Relaxed structures from a DFT study of the etch step (*O)SiCl3 + Cl2(g) → *OCl + SiCl4(g) (Cl2 breaking the last Si-O back bond; once the site has reacted with 2 HCl) on α-cristobalite SiO2(101) with 4.9 Cl per nm²

They can include metastable forms, forms that only their symmetry keeps from distorting, and reference structures, such as a clean host or a free molecule. Many lattices were held, and may come from another functional. Learned potentials proposed many of the starting structures, and made any amorphous part.

A slab (10 Cl, 10 H, 56 O and 32 Si atoms), relaxed in r2SCAN+rVV10 with the first 40 atoms held:
108
Lattice="12.8567 0 0 -2.0524 12.6918 0 0 0 22.5" pbc="T T F"
H 7.08 2.814 6
H 3.353 5.987 6
H -0.375 9.16 6
H 8.755 12.333 6
H 1.73 0.184 6.474
H 10.859 3.357 6.474
H 7.132 6.53 6.474
H 3.405 9.703 6.474
O 5.86 1.102 7.332
O 2.133 4.275 7.332
O 11.262 7.448 7.332
O 7.535 10.621 7.332
Si 6.589 2.542 7.355
Si 2.862 5.715 7.355
Si -0.866 8.888 7.355
Si 8.264 12.061 7.355
Si 2.254 0.295 7.843
O 9.267 0.518 7.774
Si 11.383 3.467 7.843
O 5.539 3.691 7.774
Si 7.656 6.64 7.843
O 1.812 6.864 7.774
Si 3.929 9.813 7.843
O 10.941 10.037 7.774
O 0 2.816 7.898
O 9.129 5.989 7.898
O 5.402 9.162 7.898
O 1.675 12.335 7.898
Si 5.232 0.017 8.345
O 2.383 1.84 8.29
Si 1.505 3.19 8.345
O 11.512 5.013 8.29
Si 10.634 6.363 8.345
O 7.785 8.186 8.29
Si 6.907 9.536 8.345
O 4.058 11.358 8.29
O 7.806 2.577 8.414
O 4.078 5.75 8.414
O 0.351 8.923 8.414
O 9.481 12.096 8.414
Si 5.376 4.891 8.844
Si 1.649 8.065 8.839
Si 10.781 11.239 8.843
Si 9.1 1.714 8.856
O 10.407 2.669 8.871
O 6.681 5.846 8.868
O 2.954 9.019 8.867
O -0.774 12.196 8.868
O 5.234 0.66 9.823
O 1.555 3.855 9.821
O 10.68 7.011 9.825
O 6.951 10.171 9.83
O 5.178 4.279 10.323
O 1.443 7.454 10.317
O 10.592 10.642 10.329
O 8.903 1.124 10.36
Si 4.741 0.403 11.34
O 0.384 2.1 11.304
Si 1.069 3.564 11.33
O 9.454 5.28 11.317
Si 10.176 6.727 11.33
O 5.813 8.329 11.309
Si 6.424 9.831 11.314
O 2.002 11.626 11.379
O 5.263 10.904 11.668
O 11.099 0.65 11.761
Si 9.617 1.284 11.802
O 3.621 1.49 11.776
O 7.334 3.764 11.777
Si 5.843 4.385 11.791
O -0.006 4.678 11.792
O 3.597 6.944 11.763
Si 2.121 7.604 11.774
O 9.126 7.871 11.771
O -0.137 10.126 11.829
Si -1.611 10.789 11.801
H 6.814 0.224 12.11
O 9.726 2.838 12.228
O 2.273 9.158 12.187
O -1.45 12.34 12.227
Si 12.588 0.999 12.28
Si 8.811 4.166 12.287
O 5.967 5.924 12.262
Si 5.091 7.269 12.28
Si 1.364 10.485 12.314
O 5.966 0.613 12.364
O 2.305 3.642 12.366
O 11.422 6.778 12.355
O 7.648 9.936 12.371
H 4.889 10.828 12.558
Si 3.552 2.719 12.826
O 4.908 3.585 12.823
Si -0.152 5.917 12.826
O 1.175 6.833 12.825
Si 8.953 9.092 12.821
O 10.268 10.027 12.83
O 8.751 0.471 12.915
Cl 12.553 1.744 14.158
Cl 8.751 4.902 14.166
Cl 5.006 8.003 14.168
Cl 1.348 11.082 14.248
Si 8.682 0.106 14.489
Cl 3.273 2.072 14.713
Cl -0.427 5.281 14.717
Cl 8.707 8.384 14.693
Cl 5.091 11.514 14.819
Cl 8.333 11.904 15.094
Cl 8.363 1.768 15.578

A slab (10 Cl, 10 H, 56 O and 32 Si atoms), relaxed in r2SCAN+rVV10 with the first 40 atoms held:
108
Lattice="12.8567 0 0 -2.0524 12.6918 0 0 0 22.5" pbc="T T F"
H 7.08 2.814 6
H 3.353 5.987 6
H -0.375 9.16 6
H 8.755 12.333 6
H 1.73 0.184 6.474
H 10.859 3.357 6.474
H 7.132 6.53 6.474
H 3.405 9.703 6.474
O 5.86 1.102 7.332
O 2.133 4.275 7.332
O 11.262 7.448 7.332
O 7.535 10.621 7.332
Si 6.589 2.542 7.355
Si 2.862 5.715 7.355
Si -0.866 8.888 7.355
Si 8.264 12.061 7.355
Si 2.254 0.295 7.843
O 9.267 0.518 7.774
Si 11.383 3.467 7.843
O 5.539 3.691 7.774
Si 7.656 6.64 7.843
O 1.812 6.864 7.774
Si 3.929 9.813 7.843
O 10.941 10.037 7.774
O 0 2.816 7.898
O 9.129 5.989 7.898
O 5.402 9.162 7.898
O 1.675 12.335 7.898
Si 5.232 0.017 8.345
O 2.383 1.84 8.29
Si 1.505 3.19 8.345
O 11.512 5.013 8.29
Si 10.634 6.363 8.345
O 7.785 8.186 8.29
Si 6.907 9.536 8.345
O 4.058 11.358 8.29
O 7.806 2.577 8.414
O 4.078 5.75 8.414
O 0.351 8.923 8.414
O 9.481 12.096 8.414
Si 5.376 4.893 8.841
Si 1.649 8.064 8.838
Si 10.78 11.239 8.843
Si 9.099 1.713 8.855
O 10.407 2.669 8.872
O 6.683 5.843 8.868
O 2.952 9.019 8.867
O -0.774 12.196 8.867
O 5.249 0.65 9.834
O 1.547 3.86 9.819
O 10.673 7.012 9.825
O 6.971 10.158 9.831
O 5.166 4.286 10.321
O 1.435 7.444 10.31
O 10.596 10.642 10.33
O 8.892 1.117 10.355
Si 4.673 0.397 11.317
O 0.389 2.116 11.325
Si 1.05 3.589 11.328
O 9.434 5.288 11.315
Si 10.146 6.741 11.325
O 5.751 8.36 11.299
Si 6.369 9.859 11.305
O 1.881 11.652 11.344
O 11.098 0.672 11.729
O 3.591 1.545 11.7
O 9.093 7.89 11.746
O 5.149 10.834 11.657
Si 9.606 1.283 11.795
O 7.312 3.781 11.783
Si 5.827 4.414 11.789
O -0.032 4.702 11.774
O 3.567 6.942 11.792
Si 2.097 7.61 11.774
Si -1.644 10.792 11.815
H 5.229 11.784 11.815
O -0.183 10.105 11.895
O 9.693 2.835 12.232
O 2.244 9.17 12.157
O -1.463 12.346 12.229
O 5.937 0.507 12.328
Si 12.577 1.007 12.279
Si 8.792 4.173 12.287
O 5.946 5.953 12.253
Si 5.062 7.298 12.29
Si 1.333 10.484 12.306
O 2.286 3.687 12.367
O 11.384 6.793 12.361
O 7.595 9.954 12.367
Si 3.53 2.747 12.784
O 4.893 3.599 12.817
Si -0.185 5.934 12.819
O 1.135 6.857 12.825
Si 8.899 9.105 12.802
O 10.206 10.052 12.828
O 8.782 0.427 12.907
H 5.832 0.188 13.235
Cl 12.506 1.733 14.165
Cl 8.739 4.914 14.165
Cl 4.997 8.009 14.184
Cl 1.413 11.113 14.235
Si 8.735 0.107 14.491
Cl 3.267 2.021 14.65
Cl -0.456 5.271 14.702
Cl 8.665 8.367 14.666
Cl 5.062 11.638 14.871
Cl 8.333 11.818 15.1
Cl 8.55 1.814 15.546

A slab (10 Cl, 10 H, 56 O and 32 Si atoms), relaxed in r2SCAN+rVV10 with the first 40 atoms held:
108
Lattice="12.8567 0 0 -2.0524 12.6918 0 0 0 22.5" pbc="T T F"
H 7.08 2.814 6
H 3.353 5.987 6
H -0.375 9.16 6
H 8.755 12.333 6
H 1.73 0.184 6.474
H 10.859 3.357 6.474
H 7.132 6.53 6.474
H 3.405 9.703 6.474
O 5.86 1.102 7.332
O 2.133 4.275 7.332
O 11.262 7.448 7.332
O 7.535 10.621 7.332
Si 6.589 2.542 7.355
Si 2.862 5.715 7.355
Si -0.866 8.888 7.355
Si 8.264 12.061 7.355
Si 2.254 0.295 7.843
O 9.267 0.518 7.774
Si 11.383 3.467 7.843
O 5.539 3.691 7.774
Si 7.656 6.64 7.843
O 1.812 6.864 7.774
Si 3.929 9.813 7.843
O 10.941 10.037 7.774
O 0 2.816 7.898
O 9.129 5.989 7.898
O 5.402 9.162 7.898
O 1.675 12.335 7.898
Si 5.232 0.017 8.345
O 2.383 1.84 8.29
Si 1.505 3.19 8.345
O 11.512 5.013 8.29
Si 10.634 6.363 8.345
O 7.785 8.186 8.29
Si 6.907 9.536 8.345
O 4.058 11.358 8.29
O 7.806 2.577 8.414
O 4.078 5.75 8.414
O 0.351 8.923 8.414
O 9.481 12.096 8.414
Si 5.375 4.893 8.841
Si 1.648 8.065 8.839
Si 10.78 11.239 8.844
Si 9.099 1.713 8.858
O 10.406 2.667 8.874
O 6.681 5.847 8.866
O 2.954 9.019 8.865
O -0.774 12.195 8.865
O 5.269 0.631 9.839
O 1.547 3.878 9.81
O 10.664 7.022 9.822
O 7.006 10.129 9.834
O 5.169 4.296 10.322
O 1.435 7.461 10.316
O 10.582 10.656 10.334
O 8.883 1.101 10.36
H 5.546 11.963 10.885
Si 4.683 0.467 11.344
O 0.338 2.187 11.315
Si 1.033 3.646 11.321
O 9.357 5.386 11.346
Si 10.119 6.812 11.326
Si 6.381 9.983 11.316
O 1.844 11.741 11.384
O 5.586 8.594 11.482
O 5.33 11.215 11.461
O 3.661 1.686 11.654
O -0.03 4.79 11.742
O 9.096 8.002 11.716
O 11.078 0.711 11.758
Si 9.594 1.338 11.809
O 7.28 3.842 11.833
Si 5.811 4.508 11.79
O 3.535 6.991 11.838
Si 2.073 7.675 11.785
Si -1.649 10.846 11.813
O -0.194 10.151 11.889
O 9.693 2.913 12.144
O 5.967 6.082 12.134
O 2.241 9.245 12.124
O -1.463 12.409 12.187
Si 12.567 1.062 12.277
Si 8.771 4.23 12.301
Si 1.312 10.549 12.325
O 2.252 3.734 12.374
O 11.347 6.844 12.373
Si 5.017 7.366 12.354
O 7.591 10.055 12.387
O 5.842 0.596 12.452
H 4.382 12.527 12.543
Si 3.536 2.839 12.786
O 4.842 3.784 12.849
Si -0.206 5.998 12.812
O 1.09 6.958 12.838
Si 8.895 9.189 12.806
O 10.197 10.139 12.85
O 8.757 0.562 12.954
Cl 12.545 1.774 14.165
Cl 8.779 4.872 14.214
Cl 4.962 7.845 14.315
Cl 1.355 11.095 14.271
Si 8.646 0.112 14.502
Cl 3.278 2.056 14.623
Cl 8.627 8.413 14.645
Cl -0.45 5.296 14.684
Cl 5.156 11.395 14.702
Cl 8.332 12.005 15.151
Cl 8.166 1.708 15.635

A slab (10 Cl, 10 H, 56 O and 32 Si atoms), relaxed in r2SCAN+rVV10 with the first 40 atoms held:
108
Lattice="12.8567 0 0 -2.0524 12.6918 0 0 0 27.5" pbc="T T F"
H 7.08 2.814 6
H 3.353 5.987 6
H -0.375 9.16 6
H 8.755 12.333 6
H 1.73 0.184 6.474
H 10.859 3.357 6.474
H 7.132 6.53 6.474
H 3.405 9.703 6.474
O 5.86 1.102 7.332
O 2.133 4.275 7.332
O 11.262 7.448 7.332
O 7.535 10.621 7.332
Si 6.589 2.542 7.355
Si 2.862 5.715 7.355
Si -0.866 8.888 7.355
Si 8.264 12.061 7.355
Si 2.254 0.295 7.843
O 9.267 0.518 7.773
Si 11.383 3.467 7.843
O 5.539 3.691 7.773
Si 7.656 6.64 7.843
O 1.812 6.864 7.773
Si 3.929 9.813 7.843
O 10.941 10.037 7.773
O 0 2.816 7.898
O 9.129 5.989 7.898
O 5.402 9.162 7.898
O 1.675 12.335 7.898
Si 5.232 0.017 8.345
O 2.383 1.84 8.29
Si 1.505 3.19 8.345
O 11.512 5.013 8.29
Si 10.634 6.363 8.345
O 7.785 8.186 8.29
Si 6.907 9.536 8.345
O 4.058 11.358 8.29
O 7.806 2.577 8.414
O 4.078 5.75 8.414
O 0.351 8.923 8.414
O 9.481 12.096 8.414
Si 5.376 4.891 8.843
Si 1.65 8.066 8.839
Si 10.781 11.239 8.843
Si 9.099 1.713 8.857
O 10.407 2.668 8.87
O 6.681 5.846 8.868
O 2.955 9.018 8.868
O -0.774 12.195 8.868
O 5.236 0.661 9.823
O 1.555 3.853 9.822
O 10.681 7.01 9.826
O 6.947 10.172 9.83
O 5.174 4.278 10.321
O 1.442 7.456 10.317
O 10.591 10.642 10.329
O 8.901 1.121 10.36
Si 4.742 0.398 11.339
O 0.387 2.095 11.307
Si 1.07 3.56 11.332
O 9.455 5.275 11.314
Si 10.176 6.723 11.33
O 5.816 8.321 11.302
Si 6.422 9.825 11.313
O 2.001 11.621 11.369
O 5.258 10.893 11.675
O 11.098 0.648 11.759
Si 9.615 1.28 11.802
O 3.621 1.483 11.777
O 7.332 3.762 11.773
Si 5.84 4.381 11.79
O -0.006 4.674 11.792
O 3.595 6.945 11.764
Si 2.118 7.605 11.775
O 9.125 7.865 11.773
O -0.138 10.125 11.829
Si -1.613 10.786 11.801
H 6.811 0.207 12.115
O 9.722 2.834 12.232
O 2.269 9.158 12.191
O -1.452 12.337 12.23
Si 12.586 0.996 12.281
Si 8.809 4.163 12.285
O 5.962 5.919 12.264
Si 5.091 7.266 12.277
Si 1.362 10.487 12.311
O 5.965 0.602 12.365
O 2.307 3.638 12.366
O 11.421 6.772 12.357
O 7.647 9.931 12.368
H 4.886 10.81 12.565
Si 3.552 2.712 12.827
O 4.908 3.578 12.821
Si -0.152 5.912 12.826
O 1.173 6.831 12.824
Si 8.952 9.088 12.82
O 10.265 10.023 12.828
O 8.751 0.464 12.915
Cl 12.546 1.742 14.159
Cl 8.749 4.901 14.164
Cl 5.013 8.009 14.163
Cl 1.351 11.099 14.241
Si 8.685 0.106 14.491
Cl 3.274 2.063 14.713
Cl -0.425 5.273 14.717
Cl 8.705 8.386 14.694
Cl 5.093 11.517 14.83
Cl 8.335 11.904 15.098
Cl 8.369 1.771 15.577

A slab (12 Cl, 10 H, 56 O and 32 Si atoms), relaxed in r2SCAN+rVV10 with the first 40 atoms held:
110
Lattice="12.8567 0 0 -2.0524 12.6918 0 0 0 27.5" pbc="T T F"
H 7.08 2.814 6
H 3.353 5.987 6
H -0.375 9.16 6
H 8.755 12.333 6
H 1.73 0.184 6.474
H 10.859 3.357 6.474
H 7.132 6.53 6.474
H 3.405 9.703 6.474
O 5.86 1.102 7.332
O 2.133 4.275 7.332
O 11.262 7.448 7.332
O 7.535 10.621 7.332
Si 6.589 2.542 7.355
Si 2.862 5.715 7.355
Si -0.866 8.888 7.355
Si 8.264 12.061 7.355
Si 2.254 0.295 7.843
O 9.267 0.518 7.773
Si 11.383 3.467 7.843
O 5.539 3.691 7.773
Si 7.656 6.64 7.843
O 1.812 6.864 7.773
Si 3.929 9.813 7.843
O 10.941 10.037 7.773
O 0 2.816 7.898
O 9.129 5.989 7.898
O 5.402 9.162 7.898
O 1.675 12.335 7.898
Si 5.232 0.017 8.345
O 2.383 1.84 8.29
Si 1.505 3.19 8.345
O 11.512 5.013 8.29
Si 10.634 6.363 8.345
O 7.785 8.186 8.29
Si 6.907 9.536 8.345
O 4.058 11.358 8.29
O 7.806 2.577 8.414
O 4.078 5.75 8.414
O 0.351 8.923 8.414
O 9.481 12.096 8.414
Si 5.378 4.892 8.838
Si 1.649 8.066 8.839
Si 10.779 11.239 8.841
Si 9.102 1.715 8.855
O 10.407 2.673 8.867
O 6.681 5.847 8.869
O 2.954 9.018 8.868
O -0.773 12.194 8.868
O 5.257 0.652 9.832
O 1.526 3.823 9.836
O 10.676 7.011 9.828
O 6.959 10.141 9.837
O 8.901 1.136 10.35
O 5.176 4.271 10.311
O 1.431 7.461 10.316
O 10.583 10.643 10.327
Si 4.712 0.477 11.344
O 0.204 2.151 11.337
Si 0.974 3.575 11.331
O 9.376 5.318 11.298
Si 10.134 6.749 11.322
Si 6.4 9.913 11.338
O 5.683 8.459 11.378
O 1.988 11.698 11.443
O 3.55 1.58 11.658
O -0.061 4.747 11.742
O 5.329 11.039 11.74
Si 5.79 4.436 11.793
O 3.547 6.959 11.809
Si 2.081 7.638 11.783
O 9.095 7.907 11.751
O -0.148 10.193 11.84
Si -1.631 10.827 11.798
O 10.962 0.63 11.912
Si 9.484 1.3 11.855
O 7.27 3.783 11.868
O 9.677 2.873 12.227
O 5.951 5.993 12.186
O 2.244 9.194 12.173
H 5.71 11.79 12.242
O -1.522 12.388 12.204
Si 12.474 1.017 12.319
Si 8.772 4.202 12.288
Si 5.041 7.316 12.304
Si 1.355 10.529 12.336
H 6.777 0.689 12.37
O 2.18 3.634 12.404
O 11.349 6.793 12.384
O 7.649 9.976 12.375
O 5.813 0.795 12.462
Si 3.481 2.749 12.777
O 4.792 3.692 12.81
Si -0.199 5.95 12.814
O 1.107 6.893 12.828
Si 8.944 9.124 12.806
O 10.261 10.055 12.836
O 8.453 0.575 12.877
Cl 12.539 1.706 14.225
Cl 8.785 4.942 14.175
Cl 4.991 7.879 14.252
Cl 1.31 11.053 14.294
Cl 7.817 1.694 14.611
Cl 3.279 2.003 14.644
Cl -0.433 5.258 14.694
Cl 8.696 8.426 14.689
Cl 4.867 11.211 14.899
Cl 8.161 12 15.087
Si 6.279 12.442 15.547
Cl 6.987 2.765 16.246
Cl 8.196 0.031 17.526

A slab (12 Cl, 10 H, 56 O and 32 Si atoms), relaxed in r2SCAN+rVV10 with the first 40 atoms held:
110
Lattice="12.8567 0 0 -2.0524 12.6918 0 0 0 27.5" pbc="T T F"
H 7.08 2.814 6
H 3.353 5.987 6
H -0.375 9.16 6
H 8.755 12.333 6
H 1.73 0.184 6.474
H 10.859 3.357 6.474
H 7.132 6.53 6.474
H 3.405 9.703 6.474
O 5.86 1.102 7.332
O 2.133 4.275 7.332
O 11.262 7.448 7.332
O 7.535 10.621 7.332
Si 6.589 2.542 7.355
Si 2.862 5.715 7.355
Si -0.866 8.888 7.355
Si 8.264 12.061 7.355
Si 2.254 0.295 7.843
O 9.267 0.518 7.773
Si 11.383 3.467 7.843
O 5.539 3.691 7.773
Si 7.656 6.64 7.843
O 1.812 6.864 7.773
Si 3.929 9.813 7.843
O 10.941 10.037 7.773
O 0 2.816 7.898
O 9.129 5.989 7.898
O 5.402 9.162 7.898
O 1.675 12.335 7.898
Si 5.232 0.017 8.345
O 2.383 1.84 8.29
Si 1.505 3.19 8.345
O 11.512 5.013 8.29
Si 10.634 6.363 8.345
O 7.785 8.186 8.29
Si 6.907 9.536 8.345
O 4.058 11.358 8.29
O 7.806 2.577 8.414
O 4.078 5.75 8.414
O 0.351 8.923 8.414
O 9.481 12.096 8.414
Si 5.379 4.893 8.843
Si 1.649 8.066 8.84
Si 10.779 11.239 8.842
Si 9.101 1.716 8.851
O 10.408 2.671 8.869
O 6.683 5.847 8.868
O 2.953 9.019 8.867
O -0.774 12.196 8.868
O 5.255 0.666 9.825
O 1.514 3.798 9.845
O 10.696 7.005 9.828
O 6.947 10.158 9.834
O 8.881 1.132 10.34
O 5.187 4.297 10.329
O 1.442 7.453 10.316
O 10.588 10.64 10.327
Si 4.698 0.477 11.33
O 9.404 5.298 11.291
Si 10.155 6.731 11.319
O 5.713 8.431 11.337
Si 6.416 9.893 11.34
O 0.215 2.158 11.437
Si 0.98 3.578 11.351
O 1.97 11.701 11.404
O 3.547 1.585 11.658
O -0.047 4.763 11.735
O 9.103 7.879 11.735
O 10.964 0.608 11.846
Si 9.493 1.292 11.832
Si 5.798 4.447 11.817
O 3.558 6.966 11.825
Si 2.092 7.643 11.782
O -0.138 10.184 11.836
Si -1.621 10.815 11.797
O 5.349 10.995 11.82
O 7.282 3.8 11.882
O 9.69 2.859 12.213
O 2.258 9.203 12.152
O -1.521 12.373 12.215
H 6.765 0.628 12.304
Si 12.451 0.984 12.347
Si 8.794 4.194 12.29
O 5.94 5.994 12.256
Si 5.052 7.338 12.313
Si 1.366 10.532 12.319
H 5.74 11.73 12.336
O 5.813 0.763 12.444
O 2.206 3.67 12.398
O 11.357 6.79 12.395
O 7.681 9.945 12.358
Si 3.484 2.754 12.778
O 4.813 3.668 12.823
Si -0.184 5.956 12.819
O 1.114 6.909 12.834
Si 8.97 9.091 12.793
O 10.284 10.023 12.83
O 8.472 0.569 12.866
Cl 8.84 4.918 14.181
Cl 5.01 8.04 14.217
Cl 12.365 1.558 14.292
Cl 1.351 11.073 14.273
Cl 7.758 1.645 14.493
Cl 3.226 2 14.634
Cl -0.397 5.229 14.688
Cl 8.738 8.38 14.674
Cl 7.249 11.393 15.09
Si 8.188 0.079 15.981
Cl 6.784 2.785 16.073
Cl 4.344 12.062 16.491
Cl 9.211 0.951 17.461

A slab (12 Cl, 10 H, 56 O and 32 Si atoms), relaxed in r2SCAN+rVV10 with the first 40 atoms held:
110
Lattice="12.8567 0 0 -2.0524 12.6918 0 0 0 27.5" pbc="T T F"
H 7.08 2.814 6
H 3.353 5.987 6
H -0.375 9.16 6
H 8.755 12.333 6
H 1.73 0.184 6.474
H 10.859 3.357 6.474
H 7.132 6.53 6.474
H 3.405 9.703 6.474
O 5.86 1.102 7.332
O 2.133 4.275 7.332
O 11.262 7.448 7.332
O 7.535 10.621 7.332
Si 6.589 2.542 7.355
Si 2.862 5.715 7.355
Si -0.866 8.888 7.355
Si 8.264 12.061 7.355
Si 2.254 0.295 7.843
O 9.267 0.518 7.773
Si 11.383 3.467 7.843
O 5.539 3.691 7.773
Si 7.656 6.64 7.843
O 1.812 6.864 7.773
Si 3.929 9.813 7.843
O 10.941 10.037 7.773
O 0 2.816 7.898
O 9.129 5.989 7.898
O 5.402 9.162 7.898
O 1.675 12.335 7.898
Si 5.232 0.017 8.345
O 2.383 1.84 8.29
Si 1.505 3.19 8.345
O 11.512 5.013 8.29
Si 10.634 6.363 8.345
O 7.785 8.186 8.29
Si 6.907 9.536 8.345
O 4.058 11.358 8.29
O 7.806 2.577 8.414
O 4.078 5.75 8.414
O 0.351 8.923 8.414
O 9.481 12.096 8.414
Si 9.104 1.72 8.836
Si 5.377 4.893 8.844
Si 1.649 8.065 8.839
Si 10.78 11.238 8.843
O 10.408 2.676 8.87
O 6.684 5.845 8.868
O 2.954 9.017 8.867
O -0.775 12.195 8.866
O 5.262 0.641 9.84
O 1.532 3.821 9.835
O 10.664 6.989 9.836
O 6.945 10.167 9.832
O 8.916 1.116 10.323
O 5.178 4.296 10.328
O 1.439 7.448 10.314
O 10.586 10.637 10.327
Si 4.695 0.394 11.337
Si 1.02 3.584 11.346
Si 10.15 6.771 11.349
O 5.814 8.319 11.294
Si 6.387 9.84 11.31
O 1.894 11.646 11.34
O 0.265 2.156 11.393
O 9.386 5.349 11.416
O 5.204 10.895 11.615
O 3.575 1.522 11.693
O 9.126 7.954 11.744
Si 9.593 1.321 11.764
O 7.307 3.767 11.812
Si 5.816 4.396 11.809
O -0.019 4.751 11.756
O 3.58 6.962 11.785
Si 2.106 7.627 11.775
Si -1.641 10.812 11.805
O 11.038 0.622 11.857
O -0.188 10.109 11.876
O 9.738 2.874 12.171
O 2.253 9.188 12.153
O -1.455 12.373 12.182
H 6.764 0.481 12.344
Si 12.539 0.994 12.341
Si 8.783 4.17 12.329
O 5.935 5.93 12.303
Si 5.078 7.29 12.288
Si 1.323 10.497 12.306
O 2.255 3.644 12.384
O 11.396 6.827 12.376
O 7.589 9.966 12.391
O 5.805 0.52 12.49
H 4.853 10.948 12.51
O 8.508 0.545 12.743
Si 3.512 2.708 12.792
O 4.864 3.584 12.814
Si -0.172 5.961 12.82
O 1.151 6.883 12.838
Si 8.915 9.148 12.817
O 10.201 10.12 12.848
Cl 4.997 8.094 14.151
Cl 1.361 11.087 14.241
Cl 12.509 1.591 14.268
Cl 8.723 4.728 14.268
Cl 8.804 0.72 14.408
Cl 3.247 2.003 14.662
Cl -0.44 5.261 14.69
Cl 8.697 8.393 14.676
Cl 3.855 12.459 16.602
Cl 6.412 10.366 16.656
Cl 8.927 0.853 17.393
Si 5.577 11.98 17.531
Cl 5.237 11.605 19.484

A slab (12 Cl, 10 H, 56 O and 32 Si atoms), relaxed in r2SCAN+rVV10 with the first 40 atoms held:
110
Lattice="12.8567 0 0 -2.0524 12.6918 0 0 0 27.5" pbc="T T F"
H 7.08 2.814 6
H 3.353 5.987 6
H -0.375 9.16 6
H 8.755 12.333 6
H 1.73 0.184 6.474
H 10.859 3.357 6.474
H 7.132 6.53 6.474
H 3.405 9.703 6.474
O 5.86 1.102 7.332
O 2.133 4.275 7.332
O 11.262 7.448 7.332
O 7.535 10.621 7.332
Si 6.589 2.542 7.355
Si 2.862 5.715 7.355
Si -0.866 8.888 7.355
Si 8.264 12.061 7.355
Si 2.254 0.295 7.843
O 9.267 0.518 7.773
Si 11.383 3.467 7.843
O 5.539 3.691 7.773
Si 7.656 6.64 7.843
O 1.812 6.864 7.773
Si 3.929 9.813 7.843
O 10.941 10.037 7.773
O 0 2.816 7.898
O 9.129 5.989 7.898
O 5.402 9.162 7.898
O 1.675 12.335 7.898
Si 5.232 0.017 8.345
O 2.383 1.84 8.29
Si 1.505 3.19 8.345
O 11.512 5.013 8.29
Si 10.634 6.363 8.345
O 7.785 8.186 8.29
Si 6.907 9.536 8.345
O 4.058 11.358 8.29
O 7.806 2.577 8.414
O 4.078 5.75 8.414
O 0.351 8.923 8.414
O 9.481 12.096 8.414
Si 5.377 4.892 8.842
Si 1.65 8.066 8.839
Si 10.78 11.239 8.843
Si 9.1 1.713 8.857
O 10.407 2.668 8.87
O 6.681 5.847 8.868
O 2.955 9.018 8.868
O -0.774 12.195 8.868
O 5.233 0.661 9.824
O 1.554 3.85 9.823
O 10.678 7.013 9.825
O 6.945 10.169 9.831
O 5.18 4.279 10.32
O 1.442 7.457 10.317
O 10.587 10.639 10.327
O 8.903 1.122 10.36
Si 4.733 0.386 11.336
O 0.366 2.091 11.294
Si 1.057 3.552 11.328
O 9.452 5.275 11.306
Si 10.172 6.724 11.329
O 5.82 8.314 11.305
Si 6.418 9.821 11.313
O 1.998 11.607 11.356
O 5.249 10.886 11.667
O 11.086 0.639 11.783
Si 9.607 1.281 11.808
O 3.601 1.46 11.781
O 7.333 3.762 11.786
Si 5.84 4.379 11.791
O -0.015 4.668 11.791
O 3.594 6.944 11.764
Si 2.116 7.6 11.777
O 9.121 7.863 11.78
O -0.145 10.118 11.827
Si -1.618 10.783 11.799
H 6.804 0.224 12.115
O 9.723 2.835 12.234
O 2.261 9.152 12.202
O -1.455 12.335 12.224
Si 12.581 0.992 12.281
Si 8.812 4.167 12.287
O 5.954 5.913 12.278
Si 5.088 7.264 12.284
Si 1.356 10.481 12.308
O 5.949 0.595 12.369
O 2.291 3.619 12.369
O 11.418 6.769 12.356
O 7.643 9.935 12.368
H 4.884 10.816 12.561
Si 3.542 2.699 12.817
O 4.899 3.561 12.802
Si -0.157 5.907 12.825
O 1.171 6.82 12.822
Si 8.945 9.09 12.823
O 10.259 10.025 12.83
O 8.723 0.473 12.912
Cl -0.28 1.742 14.159
Cl 8.773 4.918 14.16
Cl 5.005 8.016 14.164
Cl 1.339 11.113 14.232
Si 8.631 0.132 14.491
Cl 3.298 2.08 14.723
Cl -0.428 5.269 14.716
Cl 8.686 8.4 14.7
Cl 5.076 11.495 14.815
Cl 8.295 11.982 15.136
Cl 8.232 1.799 15.544
Cl 5.431 4.543 15.807
Cl 6.497 5.855 16.859
